rev-vdW-DF2 predicts that the reaction Ru(cyclo[CH2CHCHCHCHCH])(CO)3* → Ru(CO)3* + cyclo[CH2CHCHCHCHCH]* on Ru(0001) (remark: this method puts whole depositions too far uphill) has a reaction energy (each species adsorbed separately) of -1.02 eV.
HSE06-D3(BJ)//r2SCAN+rVV10 with a ωB97M-V cluster correction predicts that the etch step H(g) → H (on its neighbour Si), with the surface's Ge-Si parted (the first reaction of H• near the Ge-Si back bond of (*Si)2(*SiF)GeF) on Si0.5Ge0.5(100)-(2×1) with one F per dimer atom (at a site where one Si atom starts bonded to Si at 2.35, Ge at 2.39, Ge at 2.40, Ge at 2.40 Å, 1.22 nm² cell) (remark: not checked against measurements; one random arrangement of the alloy) has a reaction energy (from the separated reactants to the product) of -1.17 eV.
RPBE//rev-vdW-DF2 predicts that dissociation of adsorbed NHNH into 2 adsorbed NH on Mo(110) (remark: not checked against measurements) has a reaction energy (each species adsorbed separately) of -2.42 eV.
r2SCAN+rVV10//rev-vdW-DF2 predicts that the reaction Si(CH3)2(OC(CF3)(CHC(CF3)(O)))* → hfac* + Si(CH3)2* on Ir(111) (hfac: hexafluoroacetylacetonate) (remark: not checked against measurements) has a reaction energy (each species adsorbed separately) of 0.25 eV.